DFT results

We ran PBEsol on the (100) surface of VIr8Ni2 [C2/m] (t_film = 19.5 Å) and found that its surface formation energy is 2.9 J/m^2.
When the (100) surface of BaAuSn [Imm2] (4.9 Å film) is calculated with r2SCAN, the surface formation energy is 0.6 J/m^2.
We ran r2SCAN on the (100) surface of CaPd2SiP [I4mm] (t_film = 6.2 Å) and found that its surface formation energy is 1.2 J/m^2.
When the (100) surface of LaCoGe3 [I4mm] (t_film = 6.5 Å) is calculated with HSE03 (remark: doubtful: it includes the strain energy of another functional's geometry), the surface formation energy is 1.1 J/m^2.
When the (11-20) surface of YScCTe [P63mc] (t_film = 5.5 Å) is calculated with PBEsol, the surface formation energy is 1.2 J/m^2.
We ran PBEsol on the (10-10) surface of ScAg3Zn2 [P63/mmc] (t_film = 11.6 Å) and found that its surface formation energy is 1.3 J/m^2.
When the (110) surface of Nb5Pd4Au [P4/mmm] (t_film = 7.9 Å) is calculated with r2SCAN, the surface formation energy is 2.2 J/m^2.
We ran r2SCAN on the (10-11) surface of A-type La2O3 (t_film = 11.8 Å) and found that its surface formation energy is 1.3 J/m^2.
When the (110) surface of Sc8PdCu2 [C2/m] (4.5 Å film) is calculated with HSE06 (remark: doubtful: it includes the strain energy of another functional's geometry), the surface formation energy is 1.4 J/m^2.
When the (001) surface of Sc5Co2 [C2/c] (t_film = 15.8 Å) is calculated with HSE06 (remark: doubtful: it includes the strain energy of another functional's geometry), the surface formation energy is 1.4 J/m^2.
When the (110) surface of Pd2AgGa [P4/mmm] (t_film = 8.2 Å) is calculated with HSE12s (remark: doubtful: it includes the strain energy of another functional's geometry), the surface formation energy is 1.1 J/m^2.
We ran PET-OMAD-S (machine-learned potential) on the (100) surface of AuAl [P4/nmm] (t_film = 10.6 Å) and found that its surface formation energy is 1.2 J/m^2.